formula, system, functional, remark, surface stress along the cell's 7.67 Å edge (positive if tensile) [N/m], surface stress perpendicular to the cell's 7.67 Å edge (positive if tensile) [N/m], magnitude of the shear surface stress along the cell's 7.67 Å edge [N/m]
free-standing fluorite (Fm-3m) CeO2(111) slab with 2 cation layers, zero adsorbate coverage, r²SCAN+rVV10, not checked against measurements, 3.55, 3.55, 0.00